Within RPBE + harmonic transition-state theory on rescaled rev-vdW-DF2 geometries and vibrations, inward diffusion of C at the Si-terminated CoSi2(111) surface (2.0 C atoms/nm², from its most stable site on the surface to that up to 2.58 Å deep) (remark: not checked against measurements; the thin clean slab is slightly more stable with its upper planes slid) is found to have a log10 k (k in s⁻¹) at 200 °C of 12.5, a log10 k (k in s⁻¹) at 300 °C of 12.6 and a log10 k (k in s⁻¹) at 400 °C of 12.7.
B diffusion into the Al-terminated θ-CuAl2(001) surface (1.4 B/nm², most stable site at depth ≤ 2.15 Å → most stable site at 2.15–4.3 Å depth) was studied in RPBE + harmonic transition-state theory on rescaled rev-vdW-DF2 geometries and vibrations (remark: not checked against measurements), where its log10 k (k in s⁻¹) at 200 °C equals 9.6, its log10 k (k in s⁻¹) at 300 °C equals 10.2 and its log10 k (k in s⁻¹) at 400 °C equals 10.6.
Within rev-vdW-DF2 + harmonic transition-state theory, inward diffusion of H at the Al-terminated RuAl(100) surface (1.4 H atoms/nm², from its most stable site up to 2.15 Å deep to that 2.15 to 4.3 Å deep, no tunneling) (remark: not checked against measurements; has an imaginary mode, so a lower structure may lie near) is found to have a log10 k (k in s⁻¹) at 200 °C of 8.8, a log10 k (k in s⁻¹) at 300 °C of 9.2 and a log10 k (k in s⁻¹) at 400 °C of 9.4.
Within r2SCAN+rVV10 + harmonic transition-state theory on rescaled rev-vdW-DF2 geometries and vibrations, penetration of atomic oxygen into the silicon-terminated (112) surface of tetragonal-phase WSi2 (most weakly bound O adatom at a coverage of 9.7 atoms/nm² (8 per cell), the rest remaining adsorbed, from its most stable surface site to its most stable subsurface site within 2.15 Å of the surface) (remark: not checked against measurements; the layer reconstructs the surface, and other reconstructions may be lower) is found to have a log10 k (k in s⁻¹) at 200 °C of -9.3, a log10 k (k in s⁻¹) at 300 °C of -5.4 and a log10 k (k in s⁻¹) at 400 °C of -2.6.
Within BEEF-vdW + harmonic transition-state theory on rescaled rev-vdW-DF2 geometries and vibrations, F diffusion into the Mo(110) surface (the most weakly bound atom of an adsorbed layer of 5.3 F atoms/nm² (3 per cell), with the others left on the surface, from its most stable site on the surface to that 2.15 to 4.3 Å deep) (remark: not checked against measurements; the saddle leads to a state with another adatom moved) is found to have a log10 k (k in s⁻¹) at 200 °C of -50.9, a log10 k (k in s⁻¹) at 300 °C of -39.9 and a log10 k (k in s⁻¹) at 400 °C of -32.2.
Within RPBE + harmonic transition-state theory on rescaled rev-vdW-DF2 geometries and vibrations, outward diffusion of H at the Ru(10-10) surface (1.4 H atoms/nm², from its most stable site 2.15 to 4.3 Å deep to that up to 2.15 Å deep, no tunneling) is found to have a log10 k (k in s⁻¹) at 200 °C of 5.1, a log10 k (k in s⁻¹) at 300 °C of 6.5 and a log10 k (k in s⁻¹) at 400 °C of 7.4.
outward diffusion of F at the Rh(111) surface (1.8 F atoms/nm², from its most stable site 2.15 to 4.3 Å deep to that on the surface) was studied in rev-vdW-DF2 + harmonic transition-state theory (remark: not checked against measurements; metastable, as a structure with a displaced host atom lies lower; a lower minimum on the inner side makes the barrier from there higher; the saddle leads to a state with a displaced host atom), where its log10 k (k in s⁻¹) at 200 °C equals -4.1, its log10 k (k in s⁻¹) at 300 °C equals -1.1 and its log10 k (k in s⁻¹) at 400 °C equals 1.0.
Within transition-state theory on r2SCAN+rVV10, the reaction Si-CH3 + HF → Si-F + CH4 of one molecule with one Si-CH3 bond in non-crystalline SiC hydrogenated to 42 at.% H (cell formula Si40C44H60) (at one 1.89 Å bond picked for a low product, with the attacked Si bonded to 4 C, and the leaving C to 3 H and 1 Si at angles of 104°, 109° and 122° to the bond) (remark: not checked against measurements; the glass is a bond-switching model; may be several orders of magnitude too high; no tunnelling or back reaction) is found to have a log₁₀ of the elementary-step rate constant in s⁻¹ once the molecule has reached the bond, at 25 °C of -18.4 and a log10 of the reaction rate per bond in s⁻¹ at 25 °C, in equilibrium with the gas at 1 bar of -18.5.